First-principles data

WP (tungsten phosphide) (P6̄m2), (112̄0) surface, 6.4 Å thick film
functional: revPBE
workfunction: 4.31 eV

L12 Pd₃Sn, (111) surface, 9.3 Å thick film
functional: r2SCAN meta-GGA
workfunction: 4.75 eV

GeSiTi (C2/c), (001) surface, 10.8 Å thick film
functional: DFT (PBEsol)
workfunction: 3.97 eV

Al₆CoCu₂Ni (P3m1), (112̄0) surface, 6.1 Å thick film
functional: r2SCAN meta-GGA
workfunction: 4.69 eV

3R-tantalum carbosulfide, freestanding sheet, 1 layer thick
functional: DFT (PBE)
workfunction: 5.45 eV

cubic lanthanum dihydride, (110) surface, 9.9 Å thick film
functional: r2SCAN meta-GGA
workfunction: 1.62 eV

Bi₄Sb₂Te₉, neutral Bi-on-Te antisite defect (next to 3 Bi) in a sheet, 30-atom simulation cell
functional: PBEsol+D3(BJ)
remark: doubtful
workfunction: 5.24 eV

SnO, In substituting for Sn in a sheet, 5.56% In
functional: DFT (PBEsol)
workfunction: 4.76 eV